Calculated properties

Crystal & Space group & Case & Functional & Result \\
\hline
Ge$_5$Si$_2$C & #156 & substitutional indium on the germanium site (site 4 of 5), x_In = 20% & LDA & D(E) averaged from about 0.4 eV below to about 0.4 eV above E$_F$ 0.157 states/eV per atom \\
ferroelectric LiNbO$_3$ & #161 & (11-20) slab, film thickness 10.3 Å & PBEsol & surface energy σ 1.12 J/m2 \\
TaMoCN & #187 & substitutional boron on the carbon site, x_B = 25% & revTPSS & D(E) averaged from about 0.4 eV below to about 0.4 eV above E$_F$ 0.528 states/eV per atom \\
CoP & #62 & (100) slab, film thickness 12.5 Å & r²SCAN & surface energy σ 2.12 J/m2 \\
Ta$_3$MoS$_8$ & #8 & - & PBE & D(E) averaged from about 0.4 eV below to about 0.4 eV above E$_F$ 0.500 states/eV per atom \\
SnSi$_2$ & #74 & (100) slab, H-capped slab of thickness 6.1 Å & PBEsol & γ (relative to bulk and molecular H$_2$) 0.176 J/m2 \\
TaWC$_2$ & #12 & - & PBEsol & cell volume per atom 10.6 Å^3/atom \\
ordered Sc$_{0.25}$Al$_{0.75}$N & #221 & - & PET-MAD-S 1.6 (machine-learned potential) & bulk modulus 242 GPa \\